Simulation summary

compound  space group  theory  per-atom electron population of the occupied Y(4d) states  Y 4d-band center vs. E_F (occupied states) [eV]  per-atom electron population of the occupied Ru(4d) states  Ru 4d-band center vs. E_F (occupied states) [eV]  per-atom electron population of the occupied Sn(5s) states  Sn 5s-band center vs. E_F (occupied states) [eV]
Y2RuSn2  C2/m  r2SCAN meta-GGA  2.0  -2.04  7.6  -1.77  1.3  -7.76